First-principles data

According to r2SCAN on r2SCAN+rVV10 geometries, an isolated slab with 7 metal-atom layers built from bulk ferroelectric Pca21 Hf<sub>0.5</sub>Zr<sub>0.5</sub>O<sub>2</sub> in the (101) orientation (P<sub>s</sub> along c, interleaved Hf and Zr atomic layers, nothing adsorbed) (remark: not checked against measurements; it may have no barrier to the lower form; only metastable) has a vacuum level at the polarization's positive face minus that at its negative face of -1.92 eV.

According to r2SCAN+rVV10, the 6-cation-layer free-standing (0001) slab of hexagonal wurtzite GaN (P63mc) (2×2 cell (35 Å²), adsorbed ion pairs at 2 per cell, Cl⁻ on the positive face, H⁺ on the negative face) (remark: not checked against measurements; unsure, as the film's gap is nearly or fully closed in r2SCAN+rVV10; sensitive to the arrangement of H) has a vacuum level at the polarization's positive face minus that at its negative face of -1.21 eV.

According to PBEsol on r2SCAN+rVV10 geometries, an isolated slab with 8 metal-atom layers built from bulk ferroelectric Pca21 ZrO<sub>2</sub> in the (101) orientation (polar c axis, 3 O replaced with F (2 F per O) on each face of a 37 Å² surface cell) (remark: not checked against measurements; it may have no barrier to the lower form; only metastable) has a vacuum level at the polarization's positive face minus that at its negative face of -1.17 eV.

At the r2SCAN+rVV10 level, an isolated slab with 8 metal-atom layers built from bulk ferroelectric Pca21 HfO<sub>2</sub> in the (101) orientation (c is the polar axis, O adatoms bound as peroxide, 1 per 36 Å² on each surface) (remark: not checked against measurements; it may have no barrier to the lower form; only metastable) shows a vacuum level at the polarization's positive face minus that at its negative face of -2.94 eV.